PbNb6S16 (lead niobium sulfide) in Amm2, No. 38, at 4 GPa by DFT (PBEsol) -> cell volume per atom 20.7 Å³ per atom
Ba4SnGe3O12 in P1, +2% biaxial strain in the (001) plane, other dimensions held by hybrid DFT (HSE06) -> mean nearest-neighbor separation 1.955 Å, minimum first-shell coordination distance d_min of Ge 1.721 Å, longest Ge bond length in the first coordination shell 1.821 Å